Computed values

According to DFT (LDA), Au4V [No. 87] ((110) biaxial strain, ε_∥ = +2.4%, ε_⊥ = 0) has a magnetic moment per atom of 0.4 μB per atom. When unstrained Au4V (I4/m) is measured, the saturation moment per atom is 0.2 μB (0 K, approximate value, ordered alloy).
According to DFT-PBEsol, NiPd [No. 166] (+1% equibiaxial strain in (0001)) has a magnetic moment per atom of 0.5 μB per atom.